Computed values

Calculations on ZrHf2O6 (C222) with PBE yield a lowest ω_opt(Γ) (< 0 if imaginary) of -40.35 cm-1.
Calculations on hcp Ru (P63/mmc) (+3% biaxial strain in the (10-10) plane, other dimensions held) with GFN1-xTB (tight binding) yield a lowest ω_opt(Γ) (< 0 if imaginary) of 112.4 cm-1.
With GFN1-xTB (tight binding), we obtain for InGa₆YN₈ (P4̄2m) a lowest ω_opt(Γ) (< 0 if imaginary) of 60.00 cm-1.
Calculations on Cd4SnGeSi2N8 (P1) with PET-OMAD-S (machine-learned potential) yield a lowest ω_opt(Γ) (< 0 if imaginary) of 83.68 cm-1.
With PET-OMat-S (machine-learned potential), we obtain for PdNiSi₂ (P2₁/m) a lowest ω_opt(Γ) (< 0 if imaginary) of 115.9 cm-1.
Calculations on RbOH (Cmcm) (-2% biaxial strain in the (001) plane) with revPBE (remark: doubtful: it relaxed to a cell whose proportions differ from the given one's by over 8%) yield a lowest ω_opt(Γ) (< 0 if imaginary) of 52.64 cm-1.
Calculations on MoSeTe (R3m) (+1.2% isotropic strain within the (0001) plane) with PET-OMat-S+D3(BJ) (machine-learned potential) yield a lowest ω_opt(Γ) (< 0 if imaginary) of 138.0 cm-1.
With PET-OMat-S (machine-learned potential), we obtain for MnNbGa2 (Pmn21) (remark: not the ground state) a lowest ω_opt(Γ) (< 0 if imaginary) of 73.50 cm-1.
With PBE, we obtain for hafnium nitride (P6₃/mmc) (-1% isotropic strain within the (0001) plane) a lowest ω_opt(Γ) (< 0 if imaginary) of 127.2 cm-1.
With PET-OMat-S (machine-learned potential), we obtain for BAlSb2 (P3m1) a lowest ω_opt(Γ) (< 0 if imaginary) of 63.24 cm-1.
With PBEsol, we obtain for Ga₂AlP₃ (P3m1) a lowest ω_opt(Γ) (< 0 if imaginary) of 70.64 cm-1.
With PBEsol, we obtain for cubic Laves phase yttrium dialuminide a lowest ω_opt(Γ) (< 0 if imaginary) of 159.0 cm-1.
With PET-MAD-S 1.6 (machine-learned potential), we obtain for Ta₅VN₆ (P6̄) a lowest ω_opt(Γ) (< 0 if imaginary) of 157.1 cm-1.
Calculations on Hf₂GeSiTe₂ (P4̄m2) with PET-MAD-S 1.6 (machine-learned potential) (remark: doubtful: it relaxed to a cell whose proportions differ from the given one's by over 8%) yield a lowest ω_opt(Γ) (< 0 if imaginary) of 61.43 cm-1.
Calculations on scandium tantalate (P4̄m2) with r²SCAN yield a lowest ω_opt(Γ) (< 0 if imaginary) of -138.8 cm-1.
Calculations on PbCdSe₂ (R3̄m) with LDA yield a lowest ω_opt(Γ) (< 0 if imaginary) of 69.47 cm-1.
With LDA, we obtain for YSeH (P6̄m2) (under uniaxial strain of +2.4% in the [112̄0] direction) a lowest ω_opt(Γ) (< 0 if imaginary) of 190.3 cm-1.
Calculations on lithium hexafluorostannate (P3̄1m) with r²SCAN yield a lowest ω_opt(Γ) (< 0 if imaginary) of 177.4 cm-1, an average ε∞ of 2.171, a n_avg (long-wavelength limit, mean over directions) of 1.473 and an optical birefringence (extraordinary minus ordinary) of 0.003.
Calculations on ZnO (F-43m) (-4.5% biaxial strain in the (110) plane) with PBEsol yield a lowest ω_opt(Γ) (< 0 if imaginary) of 398.0 cm-1.
With SevenNet-0 (machine-learned potential), we obtain for K2VNbO6 (Fm-3m) a lowest ω_opt(Γ) (< 0 if imaginary) of -310.0 cm-1.
With EAM (force field), we obtain for Co₂Ni₂Ag (R3̄m) a lowest ω_opt(Γ) (< 0 if imaginary) of 60.70 cm-1.
With PBEsol, we obtain for ScInN2 (R-3m) a lowest ω_opt(Γ) (< 0 if imaginary) of 133.3 cm-1, an average ε∞ of 9.089, a n_avg (long-wavelength limit, mean over directions) of 3.015 and an optical birefringence (extraordinary minus ordinary) of -0.087.
With r²SCAN, we obtain for AlGaO3 (R3c) (+3.6% biaxial strain in the (0001) plane, other dimensions held) a lowest ω_opt(Γ) (< 0 if imaginary) of 170.5 cm-1, an average ε∞ of 3.681, a n_avg (long-wavelength limit, mean over directions) of 1.919 and an optical birefringence (extraordinary minus ordinary) of -0.050.
Calculations on a sheet of TaSe2 (+1% biaxial strain in its plane) with PBE yield a lowest ω_opt(Γ) (< 0 if imaginary) of 121.3 cm-1.